{"formula": "AsSZr", "sg": "Immm, orthorhombic", "xc": "HSE06+D3", "HSE06 bulk modulus [GPa]": 122, "shear modulus calculated with the HSE06 hybrid functional [GPa]": 83, "HSE06 Young's modulus [GPa]": 202, "Pugh ratio (K/G)": 1.48, "minimum single-crystal shear modulus G_min [GPa]": 58.9}
{"formula": "Cu3SbTe4", "sg": "I-42m, tetragonal", "xc": "hybrid DFT (HSE06)", "HSE06 bulk modulus [GPa]": 50, "shear modulus calculated with the HSE06 hybrid functional [GPa]": 23, "HSE06 Young's modulus [GPa]": 60}
{"formula": "Al2Mg2Se3Te2", "sg": "P-3m1, trigonal", "xc": "HSE06+D3", "HSE06 bulk modulus [GPa]": 42.1, "shear modulus calculated with the HSE06 hybrid functional [GPa]": 24, "HSE06 Young's modulus [GPa]": 60}
{"formula": "O2Po", "sg": "Fm-3m, cubic", "xc": "hybrid DFT (HSE06)", "HSE06 bulk modulus [GPa]": 196, "shear modulus calculated with the HSE06 hybrid functional [GPa]": 88.2, "HSE06 Young's modulus [GPa]": 230}